Computed values

According to r2SCAN+rVV10, a single zirconium adatom supported on monolayer ZrS₂ in the 1T phase (remark: may depend on the cell and k-mesh) has an adatom–S bond length (shortest) at the most stable site of 2.43 Å, a height h at the preferred adsorption site, above the top atom of the clean surface of 1.04 Å, a Bader charge in the most favourable adsorption site of 1.52 e and a size of the adatom's Hirshfeld spin moment at its lowest-energy binding site of 0.91 μ_B.
According to r2SCAN+rVV10, a single N adatom on monolayer 1T-PtS2 has a shortest adatom–S bond length at the saddle point of the hop with the lowest activation energy of 1.62 Å, a transition-state height above the clean surface's topmost atom, for the lowest-barrier hop of 1.14 Å, a Bader charge at the saddle point of the lowest-barrier hop of -0.92 e and an adatom local spin magnetic moment, magnitude, by Hirshfeld analysis at the saddle of the minimum-barrier hop of 0.26 μ_B.
According to r2SCAN+rVV10, an isolated Nb atom on a single WS₂ layer has a shortest adatom–S bond length at the saddle point of the hop with the lowest activation energy of 2.45 Å, a transition-state height above the clean surface's topmost atom, for the lowest-barrier hop of 1.88 Å, a Bader charge at the saddle point of the lowest-barrier hop of 0.68 e and an adatom local spin magnetic moment, magnitude, by Hirshfeld analysis at the saddle of the minimum-barrier hop of 3.65 μ_B.
According to r2SCAN+rVV10, a single nitrogen adatom supported on monolayer HfS₂ in the 1T phase (remark: the adatom is metastable, as it's lower once it enters or rearranges the surface) has an adatom–S bond length (shortest) at the most stable site of 1.65 Å, a height h at the preferred adsorption site, above the top atom of the clean surface of 0.83 Å, a Bader charge in the most favourable adsorption site of -0.99 e and a size of the adatom's Hirshfeld spin moment at its lowest-energy binding site of 0.57 μ_B.